DFT results

Sr2ScAlSe5 (Cmc21) by r2SCAN+rVV10 -> electron density of states mass 0.78 m_e, effective density of conduction states at 300 K 1.7e+19 per cm³, distance to the next conduction band 0.30 eV, hole mass 1.1 m_e, hole density of states mass 1.4 m_e, effective density of valence states at 300 K 4.2e+19 per cm³
Ag2BiScSe4 (P2/m) by DFT (r2SCAN) -> electron density of states mass 0.25 m_e, effective density of conduction states at 300 K 3.2e+18 per cm³, distance to the next conduction band 0.44 eV, hole mass 0.22 m_e, hole density of states mass 0.30 m_e, effective density of valence states at 300 K 4e+18 per cm³